tetragonal CdCr2S4 (cadmium thiochromite) (space group I41/amd); r2SCAN meta-GGA; computed largest gap near EF 1.284 eV; computed electronic gap between occupied and empty levels 1.284 eV; vs observed: CdCr2S4 (spinel, Fd-3m): optical gap 1.6 eV (298 K)
Ti3IrSi4 (space group Pm), Bi substituting for Si (site 4 of 4), 6.25% Bi; GGA-PBE; near-Fermi-level density of states (DOS, window half-width ≈ 0.4 eV) 0.574 states/eV per atom
orthorhombic TiTaAl6 (space group Cmmm); GGA-PBEsol; a-axis length 5.401 Å; lattice constant b 8.549 Å; lattice constant c 5.403 Å
orthorhombic nickel monogermanide (100) surface (space group Pnma), d_slab = 10.6 Å; GGA-PBEsol; γ_surf 2.03 J/m²
rhombohedral LiOs2CuO6 (space group R32); GGA-PBE; a-axis length 5.171 Å; lattice constant c 13.45 Å
TaNbTc2 (space group Fm-3m), (110) surface, 4.5 Å film; SevenNet-0 (machine-learned potential); γ_surf 1.82 J/m²
bulk Janus 3R-MoSSe, 2D slab, 2-layer; PBE+D3(BJ); cleavage energy Ecl 0.61 J/m²
hcp elemental cadmium (10-10) surface (space group P63/mmc), d_slab = 5.1 Å; GGA-PBEsol; avg. NN distance rNN 2.926 Å; separation of the film's two opposite outermost atomic planes 2.732 Å; closest atom–atom distance 2.926 Å